## Si2GeN4 (P1)
r2SCAN results
computed largest spacing between adjacent energy levels near the Fermi level: 4.308 eV
computed energy of the lowest unoccupied state relative to the highest occupied state: 4.308 eV

## Mg2Zn5O7 (R3m, rhombohedral), neutral vacant O site (site 3 of 7), vs. pure elements, 42 atoms/cell
MACE-MPA-0 (machine-learned potential) results
formation enthalpy: 4.27 eV

## Hf2Ti4SiGeO16 (I222, orthorhombic)
PBEsol results
average distance from Si to its 6 nearest neighbors: 1.806 Å

## Si9C (R3m), neutral Si vacancy (site 8 of 9), 40-atom cell
GFN1-xTB (tight binding) results
N(E) within ~0.4 eV of EF: 0.231 states/eV per atom

## GaAlPAs (Pmm2, orthorhombic), In dopant on a Ga site, 1 of 8 replaced
PET-MAD-S 1.6 (machine-learned potential) results
energy of substitution: 0.30 eV

## InCu7O4 (P2/m, monoclinic), neutral H in an interstitial position, vs. pure elements, 24 atoms/cell
PBE results
formation enthalpy: 0.69 eV

## Te, film, in (001) orientation,, approximately 10 Å thick
PBE results
remark: doubtful
N(E) within ~0.2 eV of EF: 0.683 states/eV per atom

## Ag3PtAu2 (C2, monoclinic)
PET-OMat-S (machine-learned potential) results
polycrystalline shear wave velocity: 1.432 km/s
Debye temperature from elastic wave velocities: 186.2 K

## MgZr2O5(001) surface (Cmcm, orthorhombic), 10.4-Å-thick slab
PW91 results
CBM depth below vacuum: 1.65 eV

## NbV2Si6(001) surface (C222, orthorhombic), 19.4-Å-thick slab
PBE results
surface energy σ: 2.18 J/m2

## CdHg2Te3 (P3m1), Sb substituting for Te (next to 1 Cd and 3 Hg), 1 in 12
r2SCAN results
energy of substitution: 1.08 eV

## InFeO3 (P63/mmc), Cl substituting for O (4-fold site), 16.7% Cl
RPBE results
remark: doubtful: it relaxed to a cell whose proportions differ from the given one's by over 8%
N(E) within ~0.4 eV of EF: 0.390 states/eV per atom
spin polarization around the Fermi energy: -93.59 %
net spin magnetisation per cell: 9.087 μ_B
largest atomic spin magnetic moment: 3.911 μ_B